First-principles data

With vdW-DF3-opt2, we obtain for LiCa2La3Co3Cu3 (C2) a near-Fermi-level density of states (DOS, window half-width ≈ 0.4 eV) of 0.698 states/eV per atom and an enthalpy of mixing ΔH_mix from the Amm2 end members CaLaCoCu and LiLaCoCu of 10.72 meV atom⁻¹.
With r2SCAN, we obtain for CuTi2P3 (P-4m2) a near-Fermi-level density of states (DOS, window half-width ≈ 0.4 eV) of 0.456 states/eV per atom and a max. Γ phonon freq. (computed cell) of 374.1 1/cm.
With HSE06, we obtain for Mg8Sr3Er (P-4m2) (remark: doubtful) a near-Fermi-level density of states (DOS, window half-width ≈ 0.4 eV) of 0.806 states/eV per atom.
Calculations on V2CN (Amm2) (on the lattice of Ta2CN) with r2SCAN yield a near-Fermi-level density of states (DOS, window half-width ≈ 0.4 eV) of 0.564 states/eV per atom.
Calculations on Ti3Al (Fmmm) with HSE06 yield a near-Fermi-level density of states (DOS, window half-width ≈ 0.4 eV) of 0.663 states/eV per atom.
With OFR2, we obtain for LaZnGe (P-6m2) a near-Fermi-level density of states (DOS, window half-width ≈ 0.4 eV) of 0.605 states/eV per atom.
With PBEsol, we obtain for TiTa2C3 (C2/m) a near-Fermi-level density of states (DOS, window half-width ≈ 0.4 eV) of 0.302 states/eV per atom.
Calculations on Ta8Si3Ge (P422) with HSE06 yield a near-Fermi-level density of states (DOS, window half-width ≈ 0.4 eV) of 0.428 states/eV per atom, an isotropic shear modulus μ (Hill approximation) of 115.6 GPa, a Hill Young's modulus EH of 297.0 GPa, an elastic stiffness coefficient c11 of 346.9 GPa, an elastic stiffness coefficient c12 of 169.8 GPa and an elastic stiffness coefficient c13 of 176.9 GPa.
With r2SCAN+SOC, we obtain for ordered TiS0.4Se1.2Te0.4 (P3m1) (ε_biax = -1% in the (0001) plane) a near-Fermi-level density of states (DOS, window half-width ≈ 0.4 eV) of 0.373 states/eV per atom.
With SCAN, we obtain for ordered Hf1.5Zr0.5MoN3 (P-6m2) a near-Fermi-level density of states (DOS, window half-width ≈ 0.4 eV) of 0.495 states/eV per atom.
With optB86b-vdW, we obtain for WRu3Si2 (P4/mmm) a near-Fermi-level density of states (DOS, window half-width ≈ 0.4 eV) of 0.437 states/eV per atom.
With HSE06, we obtain for TaNbW10 (P-1) a near-Fermi-level density of states (DOS, window half-width ≈ 0.4 eV) of 0.293 states/eV per atom.